r²SCAN gives RuCoGeSi in P2_1 a calculated electronic band gap of 0.00 eV. HSE06@PBE gives Al3GaP4 in P-43m a calculated electronic band gap of 2.35 eV. HSE06@PBE gives the (11-20) face of wurtzite SiGe (3.9 Å film, hydrogen-capped) a calculated electronic band gap of 3.68 eV. In the lab, Si0.5Ge0.5 (alloy, amorphous) shows an optical gap of 1.45 eV (film, hydrogenated a-Si,Ge:H, about 50 at.% Ge, glow discharge, Tauc plot). r²SCAN gives KNbO3 in Pm-3m a calculated electronic band gap of 1.97 eV. r²SCAN gives the (11-20) face of AuNiPdSn in P3m1 (4.0 Å film) a calculated electronic band gap of 0.00 eV. r²SCAN predicts that Sr2Fe4P3Br3 in Amm2 has a calculated electronic band gap of 0.00 eV. PBE+U predicts that the (001) face of VO2(R) (5.6 Å film) has a calculated electronic band gap of 1.15 eV. When bulk VO2 (monoclinic) is measured, the band gap is 0.7 eV (semiconducting phase below 67 C). AM05 gives the (010) surface of Cd3SSeTe in Cm (4.3 Å film) a calculated electronic band gap of 2.27 eV. PBEsol predicts that Au9Cd3SnPb2 in R3 has a calculated electronic band gap of 0.00 eV. PBE gives the (11-20) face of Sc2CO in P-6m2 (3.8 Å film) a calculated electronic band gap of 0.27 eV. PBEsol gives Hg3ZnS2Se2 in Pmm2 a calculated electronic band gap of 0.00 eV. r2SCAN+D3(BJ) predicts that the (001) surface of rock-salt RbCl in Fm-3m (9.8 Å film) has a calculated electronic band gap of 5.56 eV. Experiment gives bulk RbCl (NaCl type, Fm-3m) a band gap of 8.2 eV. HSEsol predicts that the (11-20) surface of MgZnTe2 in R3m (4.4 Å film) has a calculated electronic band gap of 3.41 eV. HSE06 gives Cs2SnGeCl6 in P4/mmm a calculated electronic band gap of 0.73 eV. r2SCANh gives InGa3SeS3 in P3m1 a calculated electronic band gap of 2.15 eV. HSE06@PBE gives a sheet of Au2WS4 in P-42m (3 layers) a calculated electronic band gap of 1.44 eV.